Simulation summary

crystal	case	method	remark	result
one Pb atom on a free-standing pristine WS₂ monolayer with the trigonal prismatic 1H structure	transition state for permeation through the layer	r2SCAN+rVV10	-	sheet distortion energy (E_dist) 9.45 eV
a free-standing (-111) film of 5 cation layers cut from monoclinic (P21/c) HfO2	with 1 HCl taken up on each face per 44 Å² cell	LDA on r2SCAN+rVV10 geometries	not checked against measurements	surface energy γ (mean of both faces, relative to the crystal and free HCl at 0 K) 0.56 J m⁻²; relative energy (references: bulk monoclinic P21/c and free HCl, 0 K) 152.4 meV per cation; [E(slab + n HCl) − E(bare slab) − n E(HCl)]/n -2.273 eV